First-principles data

GeO$_{2}$ (germania) in Pnma, #62, (100) facet, 9.7 Å thin film; DFT-LDA; valence band maximum below the vacuum level 7.24 eV
Au$_{4}$Pd$_{2}$Ca (101) in I4/mmm, #139, 4.2 Å thin film; r²SCAN+SOC (remark: doubtful: it includes the strain energy of another functional's geometry); specific surface energy 1.28 J m⁻²